Calculated properties

r²SCAN+rVV10 predicts that Cd3S2Te in P63mc, hexagonal has a theoretical minimum vertical band gap of 0.371 eV. GW (G₀W₀@HSE06) predicts that a two-dimensional crystal of HfS2 in R-3m, rhombohedral (2-layer stack) has a theoretical minimum vertical band gap of 3.684 eV. DFT-PBEsol predicts that NbO2 in P21/c, monoclinic (remark: doubtful: the gap is so narrow that the bands may be crossed or inverted) has a theoretical minimum vertical band gap of 0.463 eV. TM predicts that the (001) face of Tl2CO3 in C2/m, monoclinic (19.2 Å thick) has a theoretical minimum vertical band gap of 2.904 eV. HSE12 predicts that the (110) face of Sr2CdSb2 in Cmc21, orthorhombic (9.1 Å thick) has a theoretical minimum vertical band gap of 1.404 eV. hybrid DFT (HSE06) gives the (110) surface of Al2SSe2 in Imm2 (10.8 Å film) a theoretical minimum vertical band gap of 3.327 eV. LAK predicts that the (11-20) face of Li4BaAs2 in R-3m, rhombohedral (11.1 Å thick) has a theoretical minimum vertical band gap of 1.498 eV. hybrid DFT (HSE06) gives InGa2P3 in C2, monoclinic a theoretical minimum vertical band gap of 2.136 eV. HSEsol predicts that Ga3NP2 in I-4m2, tetragonal has a theoretical minimum vertical band gap of 1.020 eV and a median ħω of optical transitions of 5.696 eV. BLYP predicts that the (100) face of Cs2AuBr7 in I4/mmm, tetragonal (8.0 Å thick) has a theoretical minimum vertical band gap of 1.287 eV. hybrid DFT (HSE06) gives the (010) face of Rb2PdO2 in Immm, orthorhombic (6.1 Å thick) a theoretical minimum vertical band gap of 1.217 eV. DFT (r2SCAN) gives the (100) face of ordered Hf0.5Ti0.5S2 in P21, monoclinic (11.6 Å thick) a theoretical minimum vertical band gap of 0.737 eV. HSEsol gives the (001) face of CdZrF6 in Fm-3m, cubic (8.4 Å thick) a theoretical minimum vertical band gap of 7.761 eV. DFT (r2SCAN) gives the (100) face of Li4CuNBr2 in Immm, orthorhombic (7.3 Å thick) a theoretical minimum vertical band gap of 0.763 eV. hybrid DFT (HSE06) predicts that the (10-10) face of RbTlI2 in R-3m, rhombohedral (8.7 Å thick) has a theoretical minimum vertical band gap of 3.316 eV. r²SCAN+D3(BJ)-ATM gives the (010) face of Ga2Ti2O7 in P21/c, monoclinic (9.8 Å thick) a theoretical minimum vertical band gap of 3.091 eV. hybrid DFT (HSE06) predicts that the (11-20) face of ordered In0.5Al0.5Se in R3m, rhombohedral (5.6 Å thick) has a theoretical minimum vertical band gap of 1.530 eV. r²SCAN+rVV10 predicts that TiSn4S9Se in Cm, monoclinic has a theoretical minimum vertical band gap of 0.868 eV. hybrid DFT (HSE06) gives the (11-20) face of HfZr2S6 in P-3m1, trigonal (7.0 Å thick) a theoretical minimum vertical band gap of 1.943 eV. DFT (LDA) gives the (010) face of Al2BAs3 in Imm2, orthorhombic (11.4 Å thick) a theoretical minimum vertical band gap of 0.911 eV. DFT-PBEsol predicts that the (100) face of CaHfV2O8 in I-4m2, tetragonal (10.5 Å thick) has a theoretical minimum vertical band gap of 2.550 eV. revTPSS gives the (10-10) surface of K2HfH6 in P-62m (21.7 Å film) a theoretical minimum vertical band gap of 3.621 eV. DFT (LDA) gives RbGeO6I in P312, trigonal a theoretical minimum vertical band gap of 2.951 eV. WC gives the (100) face of Rb2AgAuH6 in I4/mmm, tetragonal (11.7 Å thick) a theoretical minimum vertical band gap of 2.797 eV.